Calculated properties

CaLa2Si2 (P4/mbm, tetragonal), substitutional Ga on the Si site (GaSi), 1 in 12 | r2SCAN | substitution energy: 0.5 eV
L12 Ni3Fe, substitutional Zr on the Fe site (ZrFe), 1 in 8 | PBEsol | substitution energy: -0.9 eV
Nb2PtSi2 (P4/mbm, tetragonal), substitutional Co on the Pt site (CoPt), 1 in 6 | PBEsol | substitution energy: 0.6 eV
La2Au4ZnGa3 (C222, orthorhombic), substitutional Zr on the La site (ZrLa), 1 in 6 | r2SCAN | substitution energy: 2.2 eV